First-principles data

Within r²SCAN+rVV10//rev-vdW-DF2, Al(C2H5)Cp adsorbed on Al-terminated Ni2Al3(10-11) (remark: the same calculation in rev-vdW-DF2 missed its lab check; an adsorbate's ring lies on the surface, and has nearly left its metal) is found to have a formation energy relative to Al(s), CH<sub>4</sub>(g) and H<sub>2</sub>(g) of 6.44 eV.
Within RPBE//rev-vdW-DF2, CH3O adsorbed on Ru(10-15) precovered with 1.8 acac per nm² (1.69 nm² cell, acac: acetylacetonate) (remark: the same calculation in rev-vdW-DF2 missed its lab check on clean surfaces) is found to have a formation energy (gas-phase references: CH<sub>4</sub>, H<sub>2</sub>O, H<sub>2</sub>) of 0.73 eV.
Within r²SCAN+rVV10//rev-vdW-DF2, Rh(CH2CHCHCH2)Cp adsorbed on Rh(100) (remark: the same calculation in rev-vdW-DF2 missed its lab check; an adsorbate's ring lies on the surface, and has nearly left its metal) is found to have a formation energy (against Rh(CH2CHCHCH2)Cp(g)) of -4.63 eV and a formation energy relative to Rh(s), CH<sub>4</sub>(g) and H<sub>2</sub>(g) of 7.49 eV.
Al(CH<sub>3</sub>CH(CH<sub>2</sub>)CH<sub>3</sub>)(CH<sub>3</sub>O) adsorbed on the aluminum-terminated (110) face of D0₂₃-type ZrAl<sub>3</sub> was studied in rev-vdW-DF2 (remark: this method missed its lab check), where its formation energy ΔE<sub>f</sub> with respect to solid aluminum and gaseous CH<sub>4</sub>, H<sub>2</sub>O and H<sub>2</sub> equals 1.11 eV.
Within r²SCAN+rVV10//rev-vdW-DF2, cyclo[C(CH3)(SiI)CHCHCHCH] adsorbed on Sc/Si-terminated ScSi(010) (axes c < a < b) (remark: the same calculation in rev-vdW-DF2 missed its lab check; some starts fell apart, so it may be short-lived) is found to have a formation energy relative to CH<sub>4</sub>(g), SiH<sub>4</sub>(g), HI(g) and H<sub>2</sub>(g) of 5.97 eV.
Al(acac)Cl adsorbed on Al-terminated NiAl(100) (acac: acetylacetonate) was studied in r²SCAN+rVV10//rev-vdW-DF2 (remark: the same calculation in rev-vdW-DF2 missed its lab check), where its E<sub>f</sub> [Al(s)/CH<sub>4</sub>(g)/H<sub>2</sub>O(g)/HCl(g)/H<sub>2</sub>(g) references] equals -0.34 eV.
a near-interface V_Si for SiO<sub>2</sub> on polar-face 4H-SiC (model 3) (0.6 Å into the 4H-SiC from interface 1, the Si face, (0001), of 4H-SiC against SiO2, at a site bonded to 3 C + 1 O, Fermi level at the VBM of 4H-SiC, against Si) was studied in HSE (remark: one site in one model; the defect moves or rebonds away from this site; includes a wider rearrangement of the stack; its rebonding leaves an atom further out short of a bond; not checked against measurements), where its formation energy of the defect with charge q = +2 equals 3.96 eV.
O_i near the a-HfO<sub>2</sub>/a-InGaZnO<sub>4</sub> interface (0.7 Å into the amorphous InGaZnO4 from interface 1, bonded to 1 In + 1 O at charge +1, bonded to 1 Ga + 1 In + 1 Zn at charge -2, Fermi level at the VBM of amorphous InGaZnO4, against O2 molecules) was studied in HISS (remark: one site in one model; includes a wider rearrangement of the stack; the defect moves or rebonds away from this site; not converged with the cell's size; its depth differs with its charge; not checked against measurements), where its formation energy of the defect with charge q = -2 equals 6.52 eV.
Within r²SCAN, a Si vacancy near the Ge/Si(001) interface with the Ge pseudomorphic (7.5 Å into the Si from interface 1, at a site bonded to 4 Si, Fermi level at the VBM of Ge, against Si) (remark: one site in one model; not checked against measurements) is found to have a formation energy of the defect with charge q = 0 of 3.97 eV, a formation energy of the defect with charge q = -1 of 3.60 eV and a formation energy of the defect with charge q = -2 of 3.33 eV.
an O vacancy holding one H in amorphous In-Si oxide (In:Si = 14:1) (mean over sites, Fermi level at the conduction band minimum, against ½O2 and ½H2) was studied in r²SCAN (remark: a learned potential made the glass; not checked against measurements; some of its traps are shallow in r2SCAN, and may ionise in a larger cell; at some sites another trap is over 1 eV lower), where its formation energy at charge -1 equals 5.30 eV.
Within PBEsol on r²SCAN geometries, a neutral Si vacancy defect in ruthenium monosilicide (RuSi) [Pm-3m] (chemical potentials bounded by the elemental phases or spontaneous vacancy formation, competing compounds not considered) (remark: not checked against measurements) is found to have a formation energy in the Ru-rich limit of 0.00 eV and a formation energy in the Si-rich limit of 0.92 eV.
near-interfacial V_O in an amorphous HfO<sub>2</sub>/In<sub>2</sub>O<sub>3</sub> bilayer, both layers amorphous (d = 1.0 Å from interface 1 into a-HfO<sub>2</sub>, first shell 3 Hf / 1 In, E<sub>F</sub> = E<sub>V</sub> (a-In<sub>2</sub>O<sub>3</sub>), μ ref. O<sub>2</sub> molecule) was studied in HSE (remark: one site in one model; not converged with the cell's size; not checked against measurements), where its formation energy of the defect with charge q = +1 equals 2.01 eV.
Within r²SCAN+rVV10//rev-vdW-DF2, atomic H adsorbed on Al-terminated RuAl(100) precovered with 13.0 H per nm² (1.07 nm² cell) (remark: the same calculation in rev-vdW-DF2 missed its lab check on clean surfaces) is found to have a formation energy relative to H<sub>2</sub>(g) of -0.25 eV and an E<sub>ads</sub> − E<sub>ads</sub>(clean surface), positive if weaker of -0.15 eV.
CH<sub>2</sub>NCH<sub>2</sub> adsorbed on the Pt (111) facet was studied in optB88-vdW//rev-vdW-DF2 (remark: the same calculation in rev-vdW-DF2 missed its lab check), where its formation energy (gas-phase references: CH<sub>4</sub>, NH<sub>3</sub>, H<sub>2</sub>) equals 1.97 eV.
Within RPBE//rev-vdW-DF2, AlH(CH<sub>3</sub>) on Al<sub>3</sub>Ti(110) with Al termination and an Ti precoverage of 17.9 per nm² (cell cross-section 1.4 nm^2) (remark: the same calculation in rev-vdW-DF2 missed its lab check on clean surfaces; the program warned about an electronic state) is found to have a ΔE<sub>f</sub> vs. Al(s) and CH<sub>4</sub>(g) of -1.65 eV and an E<sub>ads</sub> − E<sub>ads</sub>(clean surface), positive if weaker of -1.81 eV.
Within r²SCAN, interstitial N<sub>2</sub> in amorphous Ga-Zn-O (Ga:Zn = 5:1) (at a void-edge site hosting molecular N<sub>2</sub> at q = 0, neither N coordinated to a metal, E<sub>F</sub> = E<sub>C</sub>, N<sub>2</sub> gas reference) (remark: a learned potential made the glass; not checked against measurements; without dispersion; one site in one model) is found to have a formation energy at charge 0 of 1.24 eV.
HfH(cyclo[CCHCHCHCH])(NH)Cl adsorbed on Hf/N-terminated HfN(100) was studied in r²SCAN+rVV10//rev-vdW-DF2 (remark: the same calculation in rev-vdW-DF2 missed its lab check), where its E<sub>f</sub> [Hf(s)/CH<sub>4</sub>(g)/HCl(g)/NH<sub>3</sub>(g)/H<sub>2</sub>(g) references] equals -0.59 eV.
MoBr* on tetragonal MoSi<sub>2</sub>(110) (Mo/Si termination) was studied in r²SCAN+rVV10//rev-vdW-DF2 (remark: the same calculation in rev-vdW-DF2 missed its lab check), where its formation energy relative to Mo(s), HBr(g) and H<sub>2</sub>(g) equals -0.37 eV.
F on O's site in amorphous Ga-Zn oxide (Ga:Zn = 1:1) (at an O site originally bonded to Ga at 1.84 Å, Ga at 1.89 Å, Zn at 1.91 Å, Fermi level at the conduction band minimum, against ½F2 and ½O2) was studied in HSE (remark: a learned potential made the glass; not checked against measurements; one site in one model; includes a lasting rearrangement of the glass), where its formation energy at charge +1 equals -0.08 eV.
Within RPBE//rev-vdW-DF2, Mo(CH3C(CH2)(CH3)N)((CH3)3CN)(N(CH3)2)2 adsorbed on Si-terminated Mo5Si3(110) (remark: the same calculation in rev-vdW-DF2 missed its lab check) is found to have a formation energy ΔE<sub>f</sub> with respect to solid molybdenum and gaseous CH<sub>4</sub>, NH<sub>3</sub> and H<sub>2</sub> of 14.84 eV.
Ir(CH2CHCHCH2)Cp adsorbed on Ir(100) was studied in rev-vdW-DF2 (remark: this method missed its lab check), where its formation energy (against Ir(CH2CHCHCH2)Cp(g)) equals -1.49 eV and its formation energy relative to Ir(s), CH<sub>4</sub>(g) and H<sub>2</sub>(g) equals 9.91 eV.
Within HSE, O_i near the a-HfO<sub>2</sub>/a-Al<sub>2</sub>O<sub>3</sub> interface (located 1.7 Å inside the amorphous Al<sub>2</sub>O<sub>3</sub> layer from interface 1, coordinated by 2 Al + 1 Hf at charge +2 and by 3 Al at charge -2, Fermi level set to the amorphous HfO<sub>2</sub> VBM, chemical potential from the O<sub>2</sub> molecule) (remark: one site in one model; includes a wider rearrangement of the stack; its depth differs with its charge; not checked against measurements) is found to have a formation energy of the defect with charge q = -2 of 5.06 eV.
Within r²SCAN, interstitial H near SiO<sub>2</sub> on polar Al<sub>0.25</sub>Ga<sub>0.75</sub>N faces (3.4 Å into the Al0.25Ga0.75N from interface 1, the metal face, (0001), of Al0.25Ga0.75N against SiO2, bonded to 1 N at charge +1, bonded to 2 Al + 1 Ga at charge -1, Fermi level at the VBM of Al0.25Ga0.75N, against H2 molecules) (remark: one site in one model; the H stays a proton, with its electrons on the stack's own atoms; not checked against measurements) is found to have a formation energy of the defect with charge q = 0 of 2.56 eV.
Within HISS, vacant O site near the junction of Si<sub>2</sub>N<sub>2</sub>O with the (001) surface of Si (depth 0.3 Å from interface 1 into amorphous Si<sub>2</sub>N<sub>2</sub>O, site bonded to 2 Si, E<sub>F</sub> at VBM(Si), relative to gas-phase O<sub>2</sub> molecules) (remark: one site in one model; the carrier is trapped on other atoms nearby; not checked against measurements) is found to have a formation energy of the defect with charge q = +1 of 5.38 eV.
SiH2I adsorbed on Ni/Si-terminated NiSi(111) precovered with 1.7 CH2CHCH2 per nm² (1.16 nm² cell) was studied in rev-vdW-DF2 (remark: this method missed its lab check on clean surfaces), where its formation energy (gas-phase references: SiH<sub>4</sub>, HI, H<sub>2</sub>) equals -1.82 eV and its E<sub>ads</sub> − E<sub>ads</sub>(clean surface), positive if weaker equals 0.02 eV.
near-interfacial V_N in an amorphous Al<sub>2</sub>O<sub>3</sub>/Si<sub>3</sub>N<sub>4</sub> bilayer, both layers amorphous (a-Si<sub>3</sub>N<sub>4</sub>, 4.1 Å from interface 2, 2-Si-bonded site, E<sub>F</sub> at a-Si<sub>3</sub>N<sub>4</sub> VBM, chemical potential from the N<sub>2</sub> molecule) was studied in r²SCAN (remark: one site in one model; not checked against measurements), where its formation energy of the defect with charge q = +1 equals 0.57 eV, its formation energy of the defect with charge q = 0 equals 2.62 eV and its formation energy of the defect with charge q = -1 equals 5.00 eV.
HCO* on N(CH<sub>3</sub>)<sub>2</sub>-precovered Mo(110), 4.5 N(CH<sub>3</sub>)<sub>2</sub> nm⁻² (cell cross-section 1.12 nm^2) was studied in rev-vdW-DF2 (remark: this method missed its lab check on clean surfaces), where its formation energy (gas-phase references: CH<sub>4</sub>, H<sub>2</sub>O, H<sub>2</sub>) equals 0.64 eV and its E<sub>ads</sub> − E<sub>ads</sub>(clean surface), positive if weaker equals 0.45 eV.
Within r²SCAN+rVV10//rev-vdW-DF2, SiCl<sub>2</sub>OCH<sub>3</sub> on Si-terminated ZrSi<sub>2</sub>(021) (cell axes c < a < b) (remark: the same calculation in rev-vdW-DF2 missed its lab check) is found to have an E<sub>form</sub> relative to CH<sub>4</sub>, H<sub>2</sub>O, SiH<sub>4</sub>, HCl and H<sub>2</sub> gases of -2.96 eV.
Within HISS, N on O's site near the interface of amorphous HfO2 on amorphous InGaZn4O7 (0.2 Å into the amorphous InGaZn4O7 from interface 2, at a site bonded to 2 Hf + 1 Zn, Fermi level at the VBM of amorphous InGaZn4O7, against N2 molecules and O2 molecules) (remark: one site in one model; includes a wider rearrangement of the stack; not converged with the cell's size; not checked against measurements) is found to have a formation energy of the defect with charge q = +4 of -6.07 eV and a formation energy of the defect with charge q = +3 of -3.49 eV.
Within rev-vdW-DF2, Cu(C<sub>2</sub>H<sub>5</sub>) adsorbate on Al/Cu-terminated θ-phase CuAl<sub>2</sub>(101) (remark: this method missed its lab check) is found to have a formation energy relative to Cu(s), CH<sub>4</sub>(g) and H<sub>2</sub>(g) of 1.21 eV.